Computed values

RPBE gives the (010) face of WIr2 in Pnma an adsorption energy of CO by RPBE of -1.839 eV. RPBE gives the (110) face of Zr2RhCu in Fm-3m an adsorption energy of CO by RPBE of -1.91 eV. RPBE gives the (0001) surface of AgGeAsSe in R3m (remark: relaxed again to a volume 10% larger than its try's) an adsorption energy of CO by RPBE of -0.22 eV. RPBE predicts that the (001) face of VPt2Be in P4/mmm has an adsorption energy of CO by RPBE of -0.754 eV. RPBE gives the (11-1) surface of Ni3RhSi4 in Pm an adsorption energy of CO by RPBE of -1.59 eV. RPBE gives HfMoAl in Cmcm (slab: large) (remark: −2.15 eV on another face) an adsorption energy of CO by RPBE of -1.918 eV. RPBE predicts that Hf2ZrC2 in C2/m (slab: large) has an adsorption energy of CO by RPBE of -3.275 eV. RPBE predicts that the (110) face of CuAlTe2 in I-42d (remark: relaxed again to a volume 10% larger than its try's) has an adsorption energy of CO by RPBE of -0.48 eV. RPBE predicts that the (103) face of Ta2Ru in I4/mmm (slab: large) has an adsorption energy of CO by RPBE of -1.979 eV. RPBE predicts that the (001) face of BaNb4O6 in P4/mmm has an adsorption energy of CO by RPBE of -0.728 eV. RPBE gives the (101) face of marcasite-type RuN2 an adsorption energy of CO by RPBE of -1.396 eV. RPBE gives the (112) face of MnFePd6 in P4/mmm an adsorption energy of CO by RPBE of -0.87 eV. RPBE gives the (100) face of Nb4O5 in Cmmm (slab: large) an adsorption energy of CO by RPBE of -1.89 eV. RPBE gives the (210) face of LuRhIn in Pnma an adsorption energy of CO by RPBE of -1.367 eV. RPBE gives the (101) face of Pt2Ge in I4/mmm (slab: large) an adsorption energy of CO by RPBE of -1.16 eV. RPBE predicts that the (0001) face of Mo2Ga2C in P6_3/mmc has an adsorption energy of CO by RPBE of -0.567 eV.